Simulation summary

We ran r²SCAN ΔSCF on r²SCAN+rVV10 geometries on an I atom (bonded to Ga of the surface) of reacted SiH2I2 (split into SiH2 (on O) and 2 × I (on Ga)) on bare β-Ga2O3(010) (coverage 0.73 per nm²) (remark: its lab check passed, but had no case like this; the surface is metastable, as it has a lower form; other products may be lower) and found that its core-level I 3d5/2 binding energy (from the vacuum level of the adsorbate-free surface, calibrated to one measured line) is 625.07 eV. We ran optB86b-vdW on a parallel bilayer of MoSi2N4 sliding from AbBcBbA BcCaCcB to AbBcBbA CaAbAaC stacking (at +4% biaxial strain, sites lettered from the bottom, anions in capitals) (remark: not checked against measurements) and found that its lattice constant (fixed at the lone layer's with this strain) is 3.019 Å, its change in the electrostatic potential step (vacuum above minus below) is -431.4 mV, its switchable 2D polarization (half the magnitude of the change in the vertical dipole per area) is 1.910 pC/m, its peak interlayer shear stress is 594 MPa, its 2D elastic constant C11 of one layer is 415.0 N/m and its 2D elastic constant C12 of one layer is 89.9 N/m. When a C atom (bonded to H, 2 C and Hf) of intact adsorbed HfCp(NMe2)3 on bare (111)-oriented iridium surface (surface concentration Γ = 0.98 nm⁻²) is calculated with PBEsol ΔSCF on r²SCAN+rVV10 geometries (remark: not checked against measurements; partly dissociated, with a bond stretched by over 18%), the core-level C 1s binding-energy shift (relative to C bonded to H, 2 C and Hf in gaseous HfCp(NMe2)3, after adding the adsorbate-free surface's work function) is -0.59 eV. When the dissociation of adsorbed C₂H₂ into adsorbed CHC and H on Si/Ti-terminated C54 TiSi₂(131) (a < b < c setting) is calculated with harmonic transition-state theory on rev-vdW-DF2 (remark: this method missed its lab check on barriers), the log10 of the forward rate constant in s⁻¹ (200 °C) is 1.3, the log10 of the forward rate constant in s⁻¹ (300 °C) is 3.4, the log10 of the forward rate constant in s⁻¹ (400 °C) is 5.0, the log10 of the backward rate constant in s⁻¹ (300 °C, per site at unit coverages) is 6.7 and the log10 of the reaction probability per collision from the gas (300 °C) is 0.0. When interstitial Si next to a substitutional Au dopant in silicon (Si) (net magnetization 1 μB (q = 0), 0 μB (q = -1), metastable geometry for q = 0) is calculated with HSE06 (remark: it has rearranged away from the named sites; one charge is never the lowest (negative U); such values missed their lab check), the relaxation energy (charge 0, from the geometry of charge -1) is 0.35 eV and the relaxation energy (charge -1, from the geometry of charge 0) is 0.37 eV. When Si-Si scission by NH₂O⁻(aq) (Si model cluster: SiH(SiH₃)(OH)-SiH₃) (3 added explicit waters, c(etchant) = 1 mol/L, along the associative path) is calculated with PBE0-D3(BJ)/SMD//B3LYP-D4 (remark: this method missed its lab check), the Gibbs energy of the reactant complex relative to the separated reactants (25 °C) is -19.0 kJ/mol, the Gibbs energy of the first transition state relative to the separated reactants (Si-O forms and H transfer, 25 °C) is 14.9 kJ/mol, the Gibbs energy of the first intermediate relative to the separated reactants (adduct, 25 °C) is -5.8 kJ/mol, the Gibbs energy of the second transition state relative to the separated reactants (Si-Si breaks, 25 °C) is 23.0 kJ/mol, the Gibbs energy of the second intermediate relative to the separated reactants (with the bond broken and a new group on the center, 25 °C) is 3.6 kJ/mol and the Gibbs energy of the third transition state relative to the separated reactants (H transfer, 25 °C) is 2.2 kJ/mol. When SiO₂(C₆H₅O₃)(OH)²⁻ (aq) (tetrahedral, singlet, ligand bound by 1 phenolic O; ligand, in any protonation state: maltolate) is calculated with B3LYP-D4/C-PCM with 12 explicit outer waters (remark: a structure keeps a stray imaginary mode), the mean bond length from Si to the ligand's phenolic O is 1.720 Å, the mean bond length from Si to oxo is 1.596 Å, the mean bond length from Si to hydroxide is 1.661 Å, the number of hydrogen bonds donated to the outer waters is 1 and the number of hydrogen bonds accepted from the outer waters is 8. When the gas-phase dissociation Co(CO)2(NO)(PMe3) → Co(CO)2(PMe3) + NO is calculated with r²SCAN-D4//ωB97X-D3(BJ) (remark: not checked against measurements), the bond dissociation energy at 0 K is 2.93 eV. When the reaction O-SiH3* + HCOOH → O-SiH2(O2CH)* + H2 (co-reactant's ligand exchange; following O-H* + SiH3(NiPr2) → O-SiH3* + HNiPr2; the grafted Si is bonded to one O of the surface) on α-cristobalite SiO2(101) with 4.9 single silanols per nm² (1.63 nm² cell) is calculated with HSE06-D3(BJ)//r²SCAN+rVV10 with a ωB97M-V cluster correction (remark: not checked against measurements), the adsorption energy before reaction (negative if bound) is -0.76 eV, the reaction energy (from the separated reactants to the separated products) is -0.86 eV, the reaction energy (from the separated reactants to the adsorbed products, before desorption) is -0.91 eV and the desorption energy of the gaseous product is 0.05 eV. We ran PBEsol on a supported Fe_5 cluster on bare GaAs(110) (putative global minimum, unreacted with the surface) (remark: the same calculation in r2SCAN+rVV10 missed its lab check; a larger cell may hold a lower, longer shape; rests on an intact structure that is metastable against reacting with the surface; a cluster reacted with the surface in this method; the heaped form may be barely stable, or a saddle; its magnetic state differs between methods; the flat form isn't level) and found that its binding energy per atom against isolated adatoms (positive if bound) is 0.55 eV, its energy per atom relative to the bulk metal is 1.60 eV, its binding energy per atom against free atoms (positive if bound) is 4.06 eV and its energy to split into adsorbed clusters of 3 and 2 atoms is -0.65 eV. When anatase TiO₂ (I41/amd) containing 1.8×10²¹ cm⁻³ substitutional Si on Ti sites (6.25% site fraction) (neutral dopants in a periodic supercell, undoped r2SCAN lattice parameters, without SOC) is calculated with LAK on r²SCAN geometries (remark: the same calculation in HSE06 missed its lab check; other states lie between the host-like edges), the calculated change in the band gap on doping (between the host-like band edges) is 0.003 eV. We ran r²SCAN with HSE06 band edges on an Ir-for-Ti substitution in tetragonal barium titanate (remark: the perfect host is probably unstable at 0 K; a charge may not be stable; such peaks were too low in GaN) and found that its emission peak if radiative (hole capture at charge 0) is 0.92 eV. We ran HSE06 on Ni on Al's site in alpha-Al2O3 [R-3c] (charge 0, spin 1/2, about C1 symmetry, nucleus: Ni with 6 O at 1.87 to 2.01 Å, part of the defect and with the most spin) (remark: transition-metal guests' couplings missed their lab check; the orbital term is left out, and may be large) and found that its axial ⁶¹Ni hyperfine coupling b (A∥ = a + 2b) is 75.3 MHz. We ran HSE06 on tetragonal (P42/nmc) Hf0.5Zr0.5O2 with Mg on 3.12% of the cation sites and Ta on 6.25% of the cation sites (stress-free, one quasi-random Zr15Hf14Ta2MgO64 cell) (remark: the same calculation in r2SCAN+rVV10 missed its lab check; the tetragonal cell is distorted, and is tetragonal only on average; functionals disagree widely) and found that its mean static permittivity (at fixed strain) is 39.3, its lowest principal static permittivity (at fixed strain) is 19.0, its middle principal static permittivity (at fixed strain) is 45.9 and its highest principal static permittivity (at fixed strain) is 53.0. When a Ta-for-Al substitution in rhodium aluminide (RhAl) [Pm3̄m] (element-rich limits at μ_i = μ_i(pure element) or where a vacancy formation energy reaches zero, other compounds neglected) is calculated with RPBE on r²SCAN geometries (remark: not checked against measurements; may not be converged with the cell's size), the solution energy (Rh-rich, Ta from bulk Ta) is -0.13 eV and the solution energy (Al-rich, Ta from bulk Ta) is 1.46 eV. We ran LC-ωPBE-D3(BJ)/SMD//B3LYP-D4 on the aqueous cleavage of the Si-C bond of Si(OH)3-CH2SiH3 (a cluster model of SiC or SiCO) by water (6 further explicit waters, in pure water, an alternative to the lowest path found, dissociative path) (remark: this method missed its lab check; rough, as a constrained structure stands in for a saddle) and found that its Gibbs energy barrier at 25 °C (largest rise from the reactants or any minimum reached first) is 187.5 kJ/mol. When an O atom (neighbours Ga at 1.84 Å (which has 4 O), In at 2.09 Å (4 O), In at 2.15 Å (6 O); 3.58 Å from the defect) at an O vacancy holding one H (charge -1; as H on metal; the missing O was bonded to 4 In; nearest metals In at 2.0 Å, In at 2.1 Å, In at 2.3 Å, In at 2.4 Å and In at 3.8 Å) in a-InGaO (In:Ga = 1:1) is calculated with LAK on r²SCAN geometries (remark: such values missed their lab check; a learned potential made the glass; it may ionize in a larger cell; metals trap two of the electrons, and in HSE06 such forms are almost never as stable as charge +1), the quadrupole coupling C_Q of ¹⁷O is 3.83 MHz and the field-gradient asymmetry η is 0.42. We ran DD-RSH-CAM on Sb on Cd's site in zinc-blende CdTe [F-43m] (remark: a charge may not be stable; spin-orbit coupling matters here, and is left out; a lower state may be missing) and found that its transition level above valence band (+2/+1) is 0.23 eV and its transition level below conduction band (+2/+1) is 1.73 eV. We ran r2SCAN on an O atom (bonded to 3 In; 2.99 Å from the defect) at interstitial H (charge -1; as a hydroxyl; nearest metals In at 2.4 Å, Zn at 2.5 Å, Zn at 2.5 Å, In at 2.6 Å and Zn at 3.4 Å) in a-InZnO (In:Zn = 1:2) (remark: such values missed their lab check; a learned potential made the glass; it may ionize in a larger cell; metals trap two of the electrons, and in HSE06 such forms are almost never as stable as charge +1) and found that its quadrupole coupling C_Q of ¹⁷O is 5.18 MHz and its field-gradient asymmetry η is 0.08. We ran rev-vdW-DF2 on (CH3)2NNH2 adsorbed on Rh(111) precovered with 1.9 acac per nm² (1.57 nm² cell, acac: acetylacetonate) and found that its net Bader charge on the adsorbate is 0.34 e, its work function change on adsorption is -0.49 eV and its highest harmonic wavenumber of the adsorbate is 3334 cm-1. We ran HSE06 on r²SCAN geometries on an O atom (bonded to 3 In; 1.74 Å from the defect) at interstitial H (charge -1; as a hydroxyl; nearest metals In at 2.3 Å, Zn at 2.4 Å, In at 2.5 Å, In at 2.7 Å and In at 2.9 Å) in amorphous InGaZnO_x (In/Ga/Zn molar ratio 10/1/1) (remark: such values missed their lab check; a learned potential made the glass; it may ionize in a larger cell; metals trap two of the electrons, and in HSE06 such forms are almost never as stable as charge +1; includes a lasting rearrangement of the glass) and found that its quadrupole coupling C_Q of ¹⁷O is 4.94 MHz. When interstitial Pt in ferroelectric LiTaO3 [R3c] is calculated with HSE06 (remark: a lower state may be missing; a charge may not be stable; a further charge may be stable; the carriers may be the host's own; the guest may have taken a host atom's site; this method missed its lab check), the highest stable charge is 6 e. We ran optB88-vdW on rev-vdW-DF2 geometries on an ordered monolayer of the carboxylic acid C8H8O2 (R-COOH → RCOO* + ½ H2, R = benzyl) on bare (0001)-oriented cobalt surface (grafting density 3.81 molecules/nm², 2 per simulation cell) (remark: this kind of calculation missed its lab check; such changes were mostly too negative; noisy by about 0.05 eV) and found that its change in work function on coating is -1.15 eV. When interstitial Ag in MgZn3Se4 [P-43m] (an ordered alloy) is calculated with HSE06 + a hydrogenic model with r²SCAN's band mass (remark: a lower state may be missing; less sure for a partly filled d or f shell; the host's gap may be too narrow; this method missed its lab check), the transition level above valence band (+1/0) is 2.61 eV and the transition level below conduction band (+1/0) is 0.03 eV. When interstitial O next to a Ta-for-Zr substitution in monoclinic zirconia (charge 0, spin 1/2, about C1 symmetry, nucleus: Ta with 7 O at 1.94 to 2.31 Å, part of the defect, 3.73 Å from the atom with the most spin) is calculated with r²SCAN on HSE06 geometries (remark: transition-metal guests' couplings missed their lab check; this charge is never the stable one; the isotropic part lacks core polarization; in a test radical the isotropic part was over 25% off the all-electron value), the axial ¹⁸¹Ta hyperfine coupling b (A∥ = a + 2b) is -0.22 MHz. When N₂ adsorbed on Cl-terminated Ge(100)-(2×1) with one Cl per dimer atom (adsorbed as the whole molecule, 0.78 per square nanometre) is calculated with RPBE-D3//r²SCAN+rVV10 (remark: not checked against measurements), the adsorption energy (negative if bound) is -0.10 eV. We ran PBE0-D3(BJ)/SMD//B3LYP-D4 on NH₃-facilitated splitting of the B(OH)F-OSi(OH)₃ cluster (borosilicate glass model) at its B-O linkage by a water molecule in aqueous medium (3 added explicit waters, c(etchant) = 1 mol/L, along the associative path) (remark: this method missed its lab check; the change with temperature is unreliable) and found that its log10 of the Eyring rate per bond in s⁻¹ (80 °C, 1 mol/L of etchant) is 4.6. When an SnS-type monolayer of Sn₂STe (Sn and S above, Sn and Te below) (lowest form kept from a search in a 2×2 cell, on the polar form's lattice, space group Cmm2) is calculated with r²SCAN+rVV10 (remark: not checked against measurements; only roughly relaxed, and may have returned to the polar or another known form), the magnitude of the electrostatic potential step across it is 0.01 V and the thickness between its outer atomic planes is 2.85 Å. We ran DD-PBE0 on HSE06 geometries on an O-for-N substitution next to a Hf-for-Si substitution in β-silicon nitride (charge 0, spin 1/2, on the N site with 3 Si at a mean 1.73 Å, about Cs symmetry, nucleus: Si with 4 N at 1.66 to 1.76 Å, 3.05 Å from the atom with the most spin, mean of 2 alike) (remark: this charge is never the stable one; the isotropic part lacks core polarization) and found that its isotropic ²⁹Si hyperfine coupling a is -55.9 MHz and its axial ²⁹Si hyperfine coupling b (A∥ = a + 2b) is -2.89 MHz. We ran PBEsol on a single Ti adatom on W(110) under 3% of biaxial tension (remark: not checked against measurements) and found that its hopping diffusion barrier in the easiest direction is 0.500 eV. We ran HSE06 on r²SCAN geometries on substitutional Si on the C site at a pure-edge threading dislocation (b = a) in silicon carbide (SiC) [P6₃mc] (4H crystal, dislocation running along [0001], b = 1/3⟨11-20⟩, plane of glide (11̄00), energetically preferred core of those found, line coverage of one defect per 10.1 Å) (remark: not checked against measurements) and found that its most stable charge state (at the core, Fermi level at mid-gap) is 0.00 e, its most stable charge state (in the bulk, Fermi level at mid-gap) is 0.00 e, its transition level above the bulk valence band (+1/0, at the core) is 1.25 eV, its transition level above the bulk valence band (0/-1, at the core) is 1.73 eV and its transition level above the bulk valence band (+1/0, in the bulk) is 0.26 eV. When the recoil ejection of MoCl2 from the surface of initially clean Mo(110) surface with Cl at a coverage of 7.2 × 10¹⁴ cm⁻² (whole MoCl₂ group kicked away from the surface along its normal, ligands shared with neighbours included, 10 Mo-Mo and 4 Cl-Mo surface bonds, Mo 1.90 Å below the topmost atom, 0.84 nm² slab cell at 0 K, single trajectory, 9.827 eV recoil) is calculated with r²SCAN molecular dynamics, the magnetic moment within the MoCl2's atomic spheres (at 190.78 fs) is 1.52 μB and the magnetic moment within the MoCl2's atomic spheres (at 257.76 fs) is 1.67 μB.